DFT results

transition-state theory on rev-vdW-DF2//r2SCAN+rVV10 (no better than guessing on published processes) predicts that the initial uptake of MoO2Cl2 after the inhibitor (dimethylamino)trimethylsilane (100 Pa; a layer with a one-molecule gap in each cell wherever it stays) on bare Mo(110) versus 4H-SiC(0001), with one H on each top Si atom (precursor pressure of 10 Pa) (remark: this method missed its lab check on sticking probabilities; first steps on ideal surfaces, not a film's selectivity; the limits are for a further step that takes 1 s or no time; this approach missed its lab check on selectivity; uptake on Mo(110) may be too high) has a lower limit of log10 of the uptake rate on Mo(110) over that on H-terminated SiC (400 °C) of 11.6, a lower limit of log10 of the uptake rate on Mo(110) over that on H-terminated SiC (550 °C) of 10.3, a upper limit of log10 of the uptake rate on Mo(110) over that on H-terminated SiC (400 °C) of 13.5 and a upper limit of log10 of the uptake rate on Mo(110) over that on H-terminated SiC (550 °C) of 14.1.